{"formula": "trigonal WMoCu2Al8", "sg": "P312", "case": "neutral B interstitial defect, 36-atom cell, from the pure elements", "xc": "r2SCAN", "ΔEf [eV]": 0.45}
{"formula": "triclinic Ge6SSe4Te", "sg": "P1", "case": "neutral Ge vacancy defect (site 6 of 6), 24-atom cell, from the pure elements", "xc": "vdW-DF2", "remark": "doubtful: it includes the strain energy of another functional's geometry", "ΔEf [eV]": 0.15}
{"formula": "orthorhombic Mg6ZnGa", "sg": "Amm2", "case": "neutral Zn vacancy defect, 32-atom cell, from the pure elements", "xc": "HSE06", "remark": "doubtful: it includes the strain energy of another functional's geometry", "ΔEf [eV]": 0.84}
{"formula": "orthorhombic PdCuGaO4", "sg": "Imma", "case": "neutral Cu vacancy defect, 28-atom cell, from the pure elements", "xc": "r2SCAN", "ΔEf [eV]": 1.66}
{"formula": "Fe2IrZn", "sg": "Cmmm", "case": "neutral Ir-on-Zn antisite, 32-atom cell, from the pure elements", "xc": "r2SCAN", "remark": "doubtful: it relaxed to a cell whose proportions differ from the given one's by over 8%", "ΔEf [eV]": 0.05}
{"formula": "hexagonal PdZn5", "sg": "P-62m", "case": "neutral Pd vacancy defect, 36-atom cell, Pd-rich", "xc": "LDA", "remark": "doubtful: it includes the strain energy of another functional's geometry", "ΔEf [eV]": 2.13}
{"formula": "Zr2TiMnS6", "sg": "R3", "case": "neutral Mn-on-Zr antisite (site 1 of 2), 30-atom cell, from the pure elements", "xc": "r2SCAN", "remark": "doubtful: it includes the strain energy of another functional's geometry", "ΔEf [eV]": 1.88}
{"formula": "monoclinic La5Ti2O12", "sg": "C2/m", "case": "neutral Ti vacancy defect, 38-atom cell, from the pure elements", "xc": "PET-OMat-S (machine-learned potential)", "ΔEf [eV]": 14.19}
{"formula": "tetragonal AgIn3As2S2", "sg": "P-4m2", "case": "neutral In vacancy defect (next to 2 As and 2 S), 32-atom cell, from the pure elements", "xc": "PBEsol", "ΔEf [eV]": 3.23}
{"formula": "tetragonal Ca2RhN2", "sg": "I4/mmm", "case": "neutral Ca-on-Rh antisite, 25-atom cell, from the pure elements", "xc": "PET-MAD-S 1.6 (machine-learned potential)", "ΔEf [eV]": -0.07}
{"formula": "monoclinic Li4Sr3Ge2N6", "sg": "C2/m", "case": "neutral Ge vacancy defect, 45-atom cell, from the pure elements", "xc": "r2SCAN+D3(BJ)-ATM", "ΔEf [eV]": 7.40}
{"formula": "Pd2Ge", "sg": "I4/mmm", "case": "neutral Pd vacancy, 24-atom cell, Pd-rich", "xc": "HSE06", "remark": "doubtful: it includes the strain energy of another functional's geometry", "ΔEf [eV]": 1.83}
{"formula": "InGa3N2As2", "sg": "Pm", "case": "neutral As vacancy (next to 4 Ga), 32-atom cell, from the pure elements", "xc": "HSE06", "remark": "doubtful: it includes the strain energy of another functional's geometry", "ΔEf [eV]": 1.12}
{"formula": "tetragonal La2Ru3RhGe4", "sg": "P-4m2", "case": "neutral La-on-Ru antisite (site 1 of 3), 30-atom cell, from the pure elements", "xc": "HSE06", "remark": "doubtful: it includes the strain energy of another functional's geometry", "ΔEf [eV]": 3.23}
{"formula": "orthorhombic ordered Sc0.5In0.5N", "sg": "Pmmm", "case": "neutral Li interstitial defect, 24-atom cell, from the pure elements", "xc": "PET-OMAD-S (machine-learned potential)", "ΔEf [eV]": 1.85}
{"formula": "tetragonal YSc2In3N6", "sg": "P4mm", "case": "neutral Sc-on-In antisite (site 1 of 3), 48-atom cell, from the pure elements", "xc": "r2SCAN+D3(BJ)-ATM", "ΔEf [eV]": -4.44}